According to GGA-PBEsol, ordered GeS0.2Te0.8(010) surface (space group Cm) (4.1 Å thick layer) has a surface energy γ of 0.28 J/m².
At the r²SCAN level, face-centered cubic Al(110) surface (7.1 Å thick layer) shows a density of electronic states g(E) within roughly 0.2 eV on either side of the Fermi level of 0.374 states/eV per atom.